Compound & Space group & System & Method & Enthalpy of formation [eV/atom] \\
\hline
CuMn2O4 & I41/amd & - & r2SCAN+U & -1.65 \\
YV$_x$Al$_{1-x}$O$_3$ (x = 0.875) & Pnma, No. 62 & randomly mixed alloy & r2SCAN+U & -3.34 \\